Simulation summary

monoclinic NH$_4$YbP$_2$O$_7$ [P2$_1$/c]; r2SCAN; absolute local spin moment on Yb including SOC 0.87 μB; total spin magnetic moment with spin-orbit coupling 0.92 μB per formula unit